{"compound": "Al4Se3S", "space_group": "P3m1", "system": "ε_biax = -1% in the (0001) plane", "method": "PBE+D3(BJ)", "lattice parameter a [Å]": 3.649, "lattice constant c [Å]": 16.19, "volumetric mass density [g/cc]": 3.353, "mean distance to the closest neighbouring atom [Å]": 2.409, "minimum first-shell distance around Se [Å]": 2.431, "maximum first-shell Se–neighbour separation r_max [Å]": 2.432}
{"compound": "Ni2In-type Cu2In", "method": "PBEsol", "E_f [eV atom⁻¹]": 0.07, "lab value": "formation enthalpy -24 kJ/mol (η)"}
{"compound": "InAlO2", "space_group": "P63/mmc", "method": "MACE-MPA-0 (machine-learned potential)", "remark": "without LO-TO splitting", "highest Γ-point phonon frequency [cm⁻¹]": 589}
{"compound": "ferroelectric LiNbO3", "method": "HSE06@PBE", "calculated smallest direct gap [eV]": 5.484, "lab value": "smallest direct gap 4.3 eV (single crystal, 298 K, direct transition)"}
{"compound": "HfTi3O8", "space_group": "Cmmm", "system": "uniaxially strained by -1% along [100]", "method": "PBE", "maximum first-shell Ti–neighbour separation r_max [Å]": 2.035, "average transverse strain [%]": 0.144}
{"compound": "NiPt", "space_group": "Pm-3m", "system": "on the lattice of NiAl", "method": "EAM (force field)", "elastic modulus C11 [GPa]": 90.67, "elastic modulus C12 [GPa]": 130.8, "elastic modulus C44 [GPa]": 57.52}
{"compound": "TiReFeIr", "space_group": "P4mm", "system": "at the lattice parameters of TiReFeCo", "method": "LDA", "mean distance to the closest neighbouring atom [Å]": 2.459, "mean Ir-site bond distance (CN = 14) [Å]": 2.708}
{"compound": "CaMg4Mn", "space_group": "P-6m2", "method": "MACE-MPA-0 (machine-learned potential)", "volume [Å^3/atom]": 24.9}
{"compound": "TaWMo2Si8", "space_group": "Cmm2", "system": "at a pressure of 3 GPa", "method": "PBE", "D(E) averaged from about 0.4 eV below to about 0.4 eV above EF [states/eV per atom]": 0.236}
{"compound": "D03 Fe3Ni", "method": "LDA", "net spin moment [μB/atom]": 2.10}
{"compound": "Ga2AlSb3", "space_group": "I-4m2", "system": "shear strain of +2.25% between the [110] and [001] directions", "method": "GLLB-SC", "calculated VBM–CBM gap [eV]": 0.41}
{"compound": "BaPd2CS", "space_group": "P4mm", "method": "PET-MAD-S 1.6 (machine-learned potential)", "elastic modulus C11 [GPa]": 48.22, "elastic modulus C12 [GPa]": 100.8, "elastic modulus C13 [GPa]": 37.40, "elastic modulus C33 [GPa]": 74.77, "elastic modulus C44 [GPa]": 14.12}